Simulation summary

Formula	Space group	Case	Functional	Remark	Defect formation energy [eV]
Ca2Pd4AgSb3	P-4m2	neutral Ag-on-Pd antisite (site 3 of 3), 30-atom cell, from the pure elements	WC	doubtful: it includes the strain energy of another functional's geometry	0.86
Ag4Al3	R3	H(i)⁰ center, 28-atom cell, Ag-rich	HSE06	doubtful: it includes the strain energy of another functional's geometry	0.86
Al2Ga2MgO8Zn	Imm2	Mg(Ga)⁰ center, 28-atom cell, from the pure elements	r²SCAN	-	0.59
As2Au3K3	R-3m	V(K)⁰ center (18-fold site), 32-atom cell, from the pure elements	r²SCAN	-	2.09
GaIn3N6Sc2	C2/m	V(In)⁰ center (site 2 of 2), 36-atom cell, from the pure elements	rMS-RPBEl	doubtful: it includes the strain energy of another functional's geometry	3.42
Pb7SeTe6	I4/mmm	Te(Pb)⁰ center (site 2 of 4), 28-atom cell, from the pure elements	r2SCAN+rVV10	doubtful: it includes the strain energy of another functional's geometry	1.65
HfPtSc	Pnma	V(Pt)⁰ center, 24-atom cell, from the pure elements	PBEsol	-	4.19
TaFePt2	I4/mmm	neutral Fe vacancy, 36-atom cell, from the pure elements	PET-OMat-S (machine-learned potential)	-	1.00
KMg2NaP2	P4mm	V(Mg)⁰ center, 24-atom cell, from the pure elements	HSE06	doubtful: it includes the strain energy of another functional's geometry	3.91
As2BaHf	P63/mmc	Hf(i)⁰ center, 32-atom cell, from the pure elements	r²SCAN	-	2.02
CsCuSe3Zr	Cmcm	Zr(Cu)⁰ center, 36-atom cell, from the pure elements	MACE-MPA-0 (machine-learned potential)	-	-0.98
Ag6O8Te	R-3	Ag(i)⁰ center, 30-atom cell, from the pure elements	HSE06	doubtful: it includes the strain energy of another functional's geometry	0.77
CGe3Te4Y8	R-3m	V(Te)⁰ center (site 2 of 2), 32-atom cell, from the pure elements	PBEsol	-	3.60
AgCu3In	P-1	V(Cu)⁰ center (site 1 of 4), 30-atom cell, from the pure elements	HSE06	doubtful: it includes the strain energy of another functional's geometry	0.60
Ca2CoSn8	P4/mmm	Sn(Ca)⁰ center, 33-atom cell, from the pure elements	r²SCAN	-	2.51
Ge5SnY8	I-4	Sn(Ge)⁰ center (site 1 of 2), 28-atom cell, from the pure elements	r²SCAN	-	0.46
S2SeZn3	I-4m2	S(Se)⁰ center, 30-atom cell, from the pure elements	SevenNet-l3i5 (machine-learned potential)	-	-0.21
Rh7Ta	Fm-3m	O(i)⁰ center, 32-atom cell, Rh-rich	MACE-MPA-0 (machine-learned potential)	-	0.83
Cu2Mg3Rh	P-3m1	O(i)⁰ center, 36-atom cell, from the pure elements	r2SCAN+D3(BJ)-ATM	doubtful: it includes the strain energy of another functional's geometry	-3.29
Al4Cu2Rh	Cmmm	V(Al)⁰ center (12-fold site), 42-atom cell, from the pure elements	HSE06	doubtful: it includes the strain energy of another functional's geometry	2.00
K3CuC4N4	R3c	neutral N-on-C antisite (3-fold site), 24-atom cell, from the pure elements	r2SCAN+rVV10	-	1.02
AlCo6Ga5	Cmmm	V(Ga)⁰ center (site 2 of 3), 36-atom cell, from the pure elements	PET-OMat-S (machine-learned potential)	-	1.69
K2Hg2SO3Cl4	P21/m	neutral O vacancy (2-fold site), 24-atom cell, from the pure elements	PBEsol	-	2.52
Sc3HfZn4	P4/mmm	neutral Sc vacancy (site 1 of 2), 32-atom cell, from the pure elements	PET-OMat-S (machine-learned potential)	-	2.01